First-principles data

crystal, symmetry, method, net spin moment [μ_B/atom]
trigonal ZnCl₂, #152, PBEsol, 0.00
Na3LiWO5, P-1, r²SCAN, 0.00
monoclinic NbH₃As₂O₉, #9, r²SCAN, 0.00
YGaC, Cmcm, r2SCAN+rVV10, 0.00
tetragonal CsHgBi, #129, r2SCAN+rVV10, 0.00
BaCa2I6, P-31m, r2SCAN+rVV10, 0.00
orthorhombic Ba₂SrAsN, #40, HSE06, 0.00
YPdGe, Imm2, r²SCAN, 0.00
orthorhombic BaI₂·H₂O, #62, r2SCAN+rVV10, 0.00
rhombohedral BaAcTe₂, #166, r2SCAN+rVV10, 0.00
tetragonal NaLi₂PtH₃, #123, PBEsol, 0.00
ZnSc₂Se₄ spinel, -, r²SCAN, 0.00
tetragonal BaPd₂Te₂, #139, PBE, 0.00
orthorhombic Zn₂GaSbN₄, #33, r²SCAN, 0.00
Ga2SnBr4, C2/m, r2SCAN+rVV10, 0.00
orthorhombic BiCdO₂(IO₃), #39, r2SCAN+D4, 0.00